Calculated properties

compound, case, theory, remark, result
gaseous AlH(OH2)⁺, "doublet, cation of: aquahydridoaluminium", ωB97X-D3(BJ), -, distance from central Al to ligand H 1.577 Å; r(Al-O) 1.919 Å; H-Al-O bond angle 101 °
Ti(HCl)(NH2)CpCl2 adsorbed on N/Ti-terminated TiN(100), -, rev-vdW-DF2, "some starts fell apart, so it may be short-lived", sum of net atomic Bader charges over the adsorbate -0.74 e; work function change upon adsorption at one adsorbate per 1.34 nm² 0.01 eV; upper end of the adsorbate's harmonic vibrational spectrum 3402 cm⁻¹